a (110)-oriented chalcopyrite AlAgTe2 surface (13.2 Å film) was studied in DFT-LDA, where its surface energy γ equals 0.41 J m-2.
Within optB88-vdW, a (001)-oriented orthorhombic Mo2W surface (space group Fmmm) (13.3 Å film) (remark: doubtful: it includes the strain energy of another functional's geometry) is found to have a surface energy γ of 2.96 J m-2.